| Compound | Symmetry | Functional | Remark | Mixing energy relative to V and Zr in the Im3̄m structure [meV/atom] |
|---|---|---|---|---|
| ZrV | Pm-3m | WC | doubtful: it includes the strain energy of another functional's geometry | 162.0 |